Calculated properties

trigonal Cd2SSe (P3m1, No. 156), In incorporated on the Cd sublattice (next to 3 S and 1 Se), sublattice concentration 1/18 by BLYP+D3 (remark: doubtful: it includes the strain energy of another functional's geometry) => energy of substitution 0.4 eV
L12 Pd3Fe (Pm-3m), (111) surface, 11.0 Å film by PBE => net magnetic moment μ 1.1 μB per atom
trigonal Cd2SeTe (P3m1, No. 156), Bi incorporated on the Te sublattice, sublattice concentration 1/9 by PBE (remark: doubtful) => total magnetic moment per cell 0.000 Bohr magnetons, maximum local spin moment 0.000 Bohr magnetons
monoclinic Ge2BiSbTe5 (Cm, No. 8) by PBE (remark: doubtful: it includes the strain energy of another functional's geometry) => formation energy per atom -0.1 eV atom⁻¹
hexagonal Mo3InTe3 (P6_3/m, No. 176), Zn incorporated on the In sublattice, sublattice concentration 1/4 by PBEsol => energy of substitution 0.9 eV
rhombohedral TiNiSi4 (11-20) (R-3m, No. 166), 5.5 Å thick film by PBE => density of states N(E) averaged over approximately EF ± 0.2 eV 0.579 states/eV per atom
monoclinic W2S3Se (C2/m, No. 12), ultrathin sheet, 1L by PBE0@PBE (remark: doubtful) => IP 5.9 eV
AuHO2 (Pmn21) by HSE06@PBE => theoretical band-gap energy 2.7 eV